CuZnZr2 (P4/mmm), on the lattice of Zr2AuZn by r²SCAN → density of states within about 0.2 eV of the Fermi energy 1.104 states/eV per atom, Fermi-surface average of v_F 3.179 10⁵ m/s
MgO2Zn (P-6m2), +3% biaxial strain in the (10-10) plane by DD-RSH-CAM → calculated E_g 4.50 eV; vs measured: Mg0.5Zn0.5O (alloy): band gap 4.5 eV (film, metastable solid solution)
BGaP2 (P-4m2), -0.5% uniaxial strain along [001] by LDA → calculated E_g 0.34 eV
Sr3Sc2Ag2O5Se2 (I4/mmm) by SevenNet-l3i5 (machine-learned potential) → cell volume per atom 17.5 A^3/atom
GaO6PSr2 (Fm-3m) by r²SCAN → min. optical phonon freq. at Γ (imag. as negative) 140.6 cm-1, average lattice thermal conductivity at 300 K 8.474 W/(m K), average lattice thermal conductivity of the isotopically pure crystal at 300 K 8.507 W/(m K)
Mo3N4Zr3 (R32) by optB88-vdW → density of states within about 0.2 eV of the Fermi energy 0.542 states/eV per atom
Ge3Ta2 (I4/mmm) by optPBE-vdW → cell volume per atom 16.9 A^3/atom
Ba2P (Fm-3m) by rev-vdW-DF2 → elastic stiffness c44 6.90 GPa, Poisson's ratio from the Hill-averaged bulk and shear moduli 0.342, isotropic aggregate V_P 3.213 km s⁻¹, polycrystalline transverse sound velocity 1.576 km s⁻¹, elastic Debye temperature θ_D 158.5 K